Calculations on a surface Ir atom (bonded to 9 Ir, and to C and Al of the adsorbate; 0.2 Å above the adsorbate-free surface's top heavy atom) beside intact adsorbed AlMe2(OiPr) on bare Ir(111) (coverage 0.98 per nm²) with r2SCAN+rVV10 (remark: partly dissociated, with a bond stretched by over 18%) yield a shortest bond length Ir-Ir of 2.70 Å, a longest bond length Ir-Ir of 2.84 Å, a bond length Ir-C (to the adsorbate) of 2.16 Å and a bond length Ir-Al (to the adsorbate) of 2.61 Å.